r²SCAN run on Bi2CdZrO6 (R3) finished: distance to the next valence band = 0.04 eV
r2SCAN+rVV10 run on HgCd7Te8 (F-43m, No. 216) finished: distance to the next valence band = 0.00 eV
r²SCAN run on Sr2YTaO6 (P2_1/c, No. 14) finished: distance to the next valence band = 0.00 eV
r2SCAN+rVV10 run on 3R-MoTe2 (R3m) finished: distance to the next valence band = 1.05 eV
r2SCAN+rVV10 run on B2 SrTe finished: distance to the next valence band = 2.90 eV
r2SCAN+rVV10 run on AgAlSnSe4 (I-4, No. 82) finished: distance to the next valence band = 0.00 eV
r2SCAN+rVV10 run on Y2Se2S (C2/m, No. 12) finished: distance to the next valence band = 0.01 eV
r2SCAN+rVV10 run on Cs2HF (R-3m, No. 166) finished: distance to the next valence band = 2.80 eV
r2SCAN+rVV10 run on C6H18CaN2O7 (C2/c, No. 15) finished: distance to the next valence band = 0.00 eV
r2SCAN+rVV10 run on Ba2SnTe3 (C2/c) finished: distance to the next valence band = 0.00 eV
r²SCAN run on PbBiO2I (Cmcm, No. 63) finished: distance to the next valence band = 0.00 eV
r²SCAN run on PdP2 (C2/c, No. 15) finished: distance to the next valence band = 0.78 eV